First-principles data

r2SCAN predicts that SnAu₂Ba₂P (P6̄m2, no. 187) has an intraband plasma frequency of 3.16 eV, a root mean square (RMS) electron velocity on the Fermi surface of 4.61 ×10⁵ m/s, a ρλ of 32.5 ×10⁻¹⁶ Ω m², a minimum unscreened plasma frequency of 0.47 eV, a largest intraband plasma frequency of 3.85 eV and a resistivity–mean free path product along the best axis of 22.3 ×10⁻¹⁶ Ω m².

r2SCAN predicts that Pd2CuAu6 (C2/m) has an intraband plasma frequency of 6.42 eV, a root mean square (RMS) electron velocity on the Fermi surface of 9.61 ×10⁵ m/s, a ρλ of 11.9 ×10⁻¹⁶ Ω m², a minimum unscreened plasma frequency of 6.06 eV, a largest intraband plasma frequency of 6.86 eV and a resistivity–mean free path product along the best axis of 10.6 ×10⁻¹⁶ Ω m².

r2SCAN predicts that Pd₆NbTe (P4/mmm, no. 123) has an intraband plasma frequency of 3.84 eV, a root mean square (RMS) electron velocity on the Fermi surface of 4.50 ×10⁵ m/s, a ρλ of 16.2 ×10⁻¹⁶ Ω m², a minimum unscreened plasma frequency of 3.83 eV, a largest intraband plasma frequency of 3.84 eV and a resistivity–mean free path product along the best axis of 15.1 ×10⁻¹⁶ Ω m².

r2SCAN predicts that RhRuLaP₂ (I4̄m2, no. 119) has an intraband plasma frequency of 3.92 eV, a root mean square (RMS) electron velocity on the Fermi surface of 5.54 ×10⁵ m/s, a ρλ of 18.3 ×10⁻¹⁶ Ω m², a minimum unscreened plasma frequency of 3.82 eV, a largest intraband plasma frequency of 4.11 eV and a resistivity–mean free path product along the best axis of 15.2 ×10⁻¹⁶ Ω m².

r2SCAN predicts that AlFeMn₂ (P4mm, no. 99) has an intraband plasma frequency of 3.56 eV, a root mean square (RMS) electron velocity on the Fermi surface of 3.60 ×10⁵ m/s, a ρλ of 16.7 ×10⁻¹⁶ Ω m², a minimum unscreened plasma frequency of 3.09 eV, a largest intraband plasma frequency of 4.35 eV and a resistivity–mean free path product along the best axis of 13.4 ×10⁻¹⁶ Ω m².

r2SCAN predicts that InMgY (P6̄2m, no. 189) has an intraband plasma frequency of 1.69 eV, a root mean square (RMS) electron velocity on the Fermi surface of 4.69 ×10⁵ m/s, a ρλ of 84.2 ×10⁻¹⁶ Ω m², a minimum unscreened plasma frequency of 1.30 eV, a largest intraband plasma frequency of 2.28 eV and a resistivity–mean free path product along the best axis of 48.3 ×10⁻¹⁶ Ω m².

r2SCAN+rVV10 gives RhCaB (P4/nmm, no. 129) an intraband plasma frequency of 1.76 eV, a root mean square (RMS) electron velocity on the Fermi surface of 3.80 ×10⁵ m/s, a ρλ of 64.6 ×10⁻¹⁶ Ω m², a minimum unscreened plasma frequency of 1.47 eV, a largest intraband plasma frequency of 1.89 eV and a resistivity–mean free path product along the best axis of 55.7 ×10⁻¹⁶ Ω m².

r2SCAN+rVV10 gives Bi₂Au₂CaSr (P3̄m1, no. 164) an intraband plasma frequency of 1.51 eV, a root mean square (RMS) electron velocity on the Fermi surface of 6.13 ×10⁵ m/s, a ρλ of 147 ×10⁻¹⁶ Ω m², a minimum unscreened plasma frequency of 0.64 eV, a largest intraband plasma frequency of 1.80 eV and a resistivity–mean free path product along the best axis of 107 ×10⁻¹⁶ Ω m².

r2SCAN gives TiZrB₄ (Immm, no. 71) an intraband plasma frequency of 4.09 eV, a root mean square (RMS) electron velocity on the Fermi surface of 7.52 ×10⁵ m/s, a ρλ of 22.9 ×10⁻¹⁶ Ω m², a minimum unscreened plasma frequency of 4.00 eV, a largest intraband plasma frequency of 4.17 eV and a resistivity–mean free path product along the best axis of 22.0 ×10⁻¹⁶ Ω m².

r2SCAN predicts that YZrFe2Ge2C (Cm) has an intraband plasma frequency of 2.24 eV, a root mean square (RMS) electron velocity on the Fermi surface of 3.01 ×10⁵ m/s, a ρλ of 31.3 ×10⁻¹⁶ Ω m², a minimum unscreened plasma frequency of 2.02 eV, a largest intraband plasma frequency of 2.38 eV and a resistivity–mean free path product along the best axis of 29.5 ×10⁻¹⁶ Ω m².

r2SCAN gives Ga₂CuTi (P4/mmm, no. 123) an intraband plasma frequency of 4.82 eV, a root mean square (RMS) electron velocity on the Fermi surface of 5.74 ×10⁵ m/s, a ρλ of 13.4 ×10⁻¹⁶ Ω m², a minimum unscreened plasma frequency of 4.54 eV, a largest intraband plasma frequency of 5.32 eV and a resistivity–mean free path product along the best axis of 10.4 ×10⁻¹⁶ Ω m².

r2SCAN gives RuFeTaZr (P4mm, no. 99) an intraband plasma frequency of 4.14 eV, a root mean square (RMS) electron velocity on the Fermi surface of 4.69 ×10⁵ m/s, a ρλ of 14.4 ×10⁻¹⁶ Ω m², a minimum unscreened plasma frequency of 4.09 eV, a largest intraband plasma frequency of 4.16 eV and a resistivity–mean free path product along the best axis of 13.9 ×10⁻¹⁶ Ω m².